1. Cu3Se2S (Imm2): r2SCAN+rVV10 average volume per atom 18.9 Å3/atom